DFT results

crystal & symmetry & case & theory & calculated bandgap energy [eV] \\
\hline
tetragonal ordered Mg0.2Cd0.4Zn0.4Se & I-4m2, #119 & with the lattice vectors of MgHg2Zn2Se5 & DFT (PBEsol) & 0.96 \\
V4WRu & Cmmm & -3% biaxial strain in the (001) plane & AM05 & 0.00 \\